Simulation summary

1. SrAl2S4 (space group I422): DFT-PBEsol V/N 22.7 Å³ per atom